Simulation summary

At the LDA level, a neutral W vacancy in NbW2MoB4 [Amm2] (24-atom cell) (remark: doubtful: the average over energy may be far from the value at the Fermi level itself, and can even change the other way) shows a density of states within about 0.4 eV of the Fermi level of 0.354 states/eV per atom.
According to MACE-MPA-0 (machine-learned potential), monoclinic LaSb2 [P2_1/c] has a volume of 31 Å³/atom.
At the BEEF-vdW level, a neutral interstitial oxygen atom (O(i)) in orthorhombic Mn5Ni6Pt [Pmmm] (24-atom cell, from the pure elements) (remark: doubtful: it includes the strain energy of another functional's geometry) shows a defect formation energy of 0.1 eV.
According to r2SCAN+D3(BJ)-ATM, a neutral cadmium vacancy (VCd) (site 1 of 3) in monoclinic Cd3O7Zn4 [Cm] (28-atom cell) has a net spin moment of the cell of 1.982 μB and a largest spin moment on one atom of 0.435 μB.